rutile TiO2 with 1 O replaced by S in a supercell of 8 formula units (stress-free, space group Cm, the ideal rutile cell's axes a ≤ b, single domain at 0 K and fixed strain) was studied in LDA (remark: the same calculation in r2SCAN+rVV10 missed its lab check; the cell is polar, so this may be a frozen ferroelectric's response; undoped rutile TiO2 comes out much too soft), where its large-signal εr (E ∥ c, ±1 MV/cm) equals 132, its induced polarization ΔPc (E ∥ c, 1 MV/cm) equals 11.57 μC cm⁻² and its stored energy density U under an electric field of 1 MV/cm along c equals 5.86 J/cm³.
Within r²SCAN+rVV10, W at the coincidence interface of Ru(0001) with two sheets of graphene (substituting on the most open Ru site, one solute atom per 0.82 nm², matched at 13:16 surface cells, rotated by 13.9°, graphene strained by -1% and -1%) (remark: not checked against measurements; an idealized interface, with no sites tried inside the graphene) is found to have an E_seg relative to a substitutional site in bulk Ru (negative if bound) of 0.13 eV.
Within r²SCAN-D4//ωB97X-D3(BJ), the gas-phase dissociation AlMe3(thf) → AlMe2(thf) + CH3 (thf: tetrahydrofuran) (remark: not checked against measurements) is found to have a bond cleavage energy at 0 K of 3.38 eV.
the gas-phase electron-impact dissociative ionization e + ZnF(NH2) → Zn(NH2)⁺ + F + 2e was studied in B2GP-PLYP-D3(BJ)//ωB97X-D3(BJ) (remark: not checked against measurements), where its Eth (thermochemical, 0 K) equals 13.32 eV.
Within HSE06-D3(BJ)//r²SCAN+rVV10, the reaction Ga(acac)* + F* + Sn(acac)2(g) → Ga(acac)2* + SnF(acac)(g) at a top Ga atom (originally bonded to 5 F) on amorphous GaF3 (1.39 nm² cell) (remark: not checked against measurements; a state may be metastable; one site of one small amorphous model) is found to have a reaction energy of the ligand's uptake of -0.39 eV.
Within r²SCAN + Boltzmann transport with a constant mean free path, MoSi2-type Au2Al (r2SCAN structure) (remark: this method missed its lab check; the lattice has imaginary phonons at 295 K in one or more functionals) is found to have a Hall carrier density at 295 K from the absolute value of the average Hall coefficient of 3.56 ×10²² cm⁻³ and a μ_Hall/ℓ (T = 295 K, MFP ℓ in nm) of 1.58 cm2/V·s.
The reaction Hf(NMe2)4 → C8H23HfN4* + H* (by C-H scission, on the surface's metal atoms; Hf(NMe2)4 = tetrakis(dimethylamido)hafnium) at a full inhibitor layer of butylphosphonic acid (bound by BuPO3H2 → PC4H10O3* + ½ H2; 5.6 per nm²), less one molecule per cell, on clean TiN(100) (1.78 nm² cell, gas at 10 Pa) was studied in transition-state theory on rev-vdW-DF2//r²SCAN+rVV10 (remark: not checked against measurements; from a constrained structure, not a true saddle; the final products' energy is unknown; with estimated vibrations), where its log10 of the net rate per site in s⁻¹ at 150 °C, for this reaction in the absence of competing ones equals -48.5, its log10 of the net rate per site in s⁻¹ at 250 °C, for this reaction in the absence of competing ones equals -40.7 and its log10 of the net rate per site in s⁻¹ at 350 °C, for this reaction in the absence of competing ones equals -35.3.
Within HSE06, Mo-site Si in the Mo(110)/a-SiO2/Mo(110) junction enriched in O by 1.8 atoms/nm² (in the electrode's outer plane at interface 1, at a site bonded to 6 Mo + 2 O, 8.9×10¹³ per cm²) (remark: one site in one model; includes another atom's leaving its site; includes a wider rearrangement of the stack; a hybrid's energy for a metal is a doubtful reference; not checked against measurements) is found to have a formation energy at the electrode's Fermi level (against Si and bcc Mo) of -1.66 eV.
Within ωB97M-V//ωB97X-D3(BJ), the gas-phase dissociative ionization e⁻ + InH2Me → InH2 + CH3⁺ + 2 e⁻ (remark: not checked against measurements) is found to have an Eth (thermochemical, 0 K) of 12.49 eV.
AlCl3 adsorbate on a hydroxylated TiO2(001) anatase surface with a terminal OH coverage of 4.7 per nm² (coverage 0.78 per nm², intact) was studied in HSE06-D3//r²SCAN+rVV10 (remark: not checked against measurements; the real surface's reconstruction is left out), where its energy of adsorption from half an isolated Al2Cl6 molecule equals -1.68 eV.
Within r²SCAN, the Ga–O complex (Ga_In–O_i) in bixbyite In2O3 (charge 0, on the In site with 6 O at 2.13 to 2.23 Å) (remark: such values missed their lab check, which had only other elements) is found to have an initial-state ΔBE(In 3d) vs. defect-free crystal (single atom at r = 3.1 Å from defect center) of 0.06 eV, an initial-state ΔBE(In 3d) vs. defect-free crystal (single atom at r = 3.2 Å from defect center) of -0.03 eV, an initial-state In 3d BE shift vs. pristine bulk (one atom at 3.3 Å from the defect center, lower-valued of 2 distinct environments there) of 0.01 eV, an initial-state In 3d core-level shift (CLS, binding-energy scale) from pristine bulk for one atom in the shell 3.3 Å from the defect center, higher in value of the shell's 2 site classes of 0.11 eV, an initial-state ΔBE(In 3d) vs. defect-free crystal (single atom at r = 3.4 Å from defect center) of 0.08 eV and an initial-state ΔBE(In 3d) vs. defect-free crystal (single atom at r = 4.0 Å from defect center) of 0.11 eV.
Within r²SCAN+rVV10, the removal of one surface atom as SiF4(g) on initially bare Si0.5Ge0.5(100), with buckled dimers (p(2×2)), after adsorbing 6.5 HF per nm² (1.23 nm² cell) (remark: not checked against measurements; a rebuilt layer, which a real surface needn't reach; an upper bound; one random arrangement of the alloy) is found to have an energy of removal at the most favourable site found, using surface ligands where any are needed of 1.65 eV.